P in Si(001) at +2.2% strain under Sb at Δμ = −0.44 eV by r2SCAN => excess surface free energy per unit area 0.731 J m⁻², clearing threshold in Δμ -1.13 eV, average surface stress f 0.0290 N/m, separation from the nearest phase boundary 0.66 eV